Calculated properties

We ran r2SCAN on BaYMnS₄ (P1̄, no. 2) and found that its largest spin magnetic moment in an atom-centered sphere is 3.45 Bohr magnetons. We ran r2SCAN on CeEuCoH₆ (F4̄3m, no. 216) and found that its largest spin magnetic moment in an atom-centered sphere is 6.68 Bohr magnetons. We ran r2SCAN on Cm₆TeO₁₂ (R3̄, no. 148) and found that its largest spin magnetic moment in an atom-centered sphere is 6.30 Bohr magnetons. We ran r2SCAN+U on MnCrGeF6 (Cc) and found that its largest spin magnetic moment in an atom-centered sphere is 4.14 Bohr magnetons, its mean spin-splitting energy over the uppermost 1 eV of the occupied bands is 0.012 eV, its average spin splitting in the lowest 1 eV of unoccupied states is 0.068 eV and its total energy of the lowest non-AM ordering minus that of the lowest AM ordering is -0.1 meV per magnetic atom.